Simulation summary

* clean (110) surface of RuAl, C atom (in CH3; bonded to 3 H, and to Al and 2 Ru of the surface) of reacted GaMe3 (split into CH3Ga (on Ru), CH3 (on Ru) and CH3 (on Al and Ru)), at a coverage of 1.00/nm²: r2SCAN ΔSCF on r2SCAN+rVV10 geometries (remark: its lab check passed, but had no case like this; other products may be lower) core-level C 1s binding energy (from the Fermi level, calibrated to one measured line) 284.18 eV
* dehydrated amorphous SiO2 with strained, exposed Si sites and 1.4 free OH/nm², C atom (bonded to 3 H and Al; one of 2 alike) of intact adsorbed AlMe3, at a coverage of 0.69/nm²: r2SCAN ΔSCF on r2SCAN+rVV10 geometries (remark: its lab check passed, but had no case like this; one small patch, and a learned potential made the glass; the surface is metastable, as it has a lower form; partly dissociated, with a bond stretched by over 18%; at best metastable, as a reacted form is lower) core-level C 1s binding energy (from the vacuum level of the adsorbate-free surface, calibrated to one measured line) 289.67 eV
* nitrided SiO2 on the polar faces of 4H-SiC, mean line of the regular C atoms inside the 4H-SiC in a stack: PBEsol ΔSCF on HSE06 geometries (remark: one small model of the interface) core-level C 1s binding energy (from the valence band maximum of 4H-SiC, calibrated to one measured line) 282.26 eV
* hydroxylated bixbyite In2O3(111), with 3.4 bridging OH per nm², C atom (in C2H5S; bonded to 2 H, C and S) of the adsorbed product of the step OH* + EtSH → SEt* + H2O, coverage 0.56 per nm²: HSE06 ΔSCF on r2SCAN+rVV10 geometries (remark: its lab check passed, but had no case like this; the product may have lower forms) core-level C 1s binding energy (from the vacuum level of the adsorbate-free surface, calibrated to one measured line) 289.65 eV
* bare Si(100) slab with p(2×2) dimer buckling, C atom (bonded to H and 2 C; one of 2 alike) of intact adsorbed Pt(MeCp)Me3, at a coverage of 0.85/nm²: r2SCAN ΔSCF on r2SCAN+rVV10 geometries (remark: its lab check passed, but had no case like this; partly dissociated, with a bond stretched by over 18%; at best metastable, as a reacted form is lower; less sure, as electrons probably drifted into a level that the hole pulls down) core-level C 1s binding energy (from the vacuum level of the adsorbate-free surface, calibrated to one measured line) 288.96 eV
* bare β-Si3N4(0001), C atom (bonded to 3 H and Si; one of 3 alike) of intact adsorbed SiMe3(NMe2), coverage 0.67 per nm²: r2SCAN ΔSCF on r2SCAN+rVV10 geometries (remark: its lab check passed, but had no case like this; the surface is metastable, as it has a lower form; at best metastable, as a reacted form is lower) core-level C 1s binding energy (from the vacuum level of the adsorbate-free surface, calibrated to one measured line) 290.14 eV
* clean Cu(111), C atom (bonded to 3 H and I) of intact adsorbed CH3I, at a coverage of 1.14/nm²: PBEsol ΔSCF on r2SCAN+rVV10 geometries (remark: its lab check passed, but had no case like this) core-level C 1s binding energy (from the Fermi level, calibrated to one measured line) 284.29 eV
* bare, unpassivated (001) surface of the monoclinic polymorph of HfO2, C atom (in C2H6Al; bonded to 3 H and Al) of reacted AlMe3 (split into C2H6Al (on Hf and O) and CH3 (on Hf)), at a coverage of 0.95/nm²: PBEsol ΔSCF on r2SCAN+rVV10 geometries (remark: its lab check passed, but had no case like this; the surface is metastable, as it has a lower form; other products may be lower) core-level C 1s binding energy (from the vacuum level of the adsorbate-free surface, calibrated to one measured line) 289.06 eV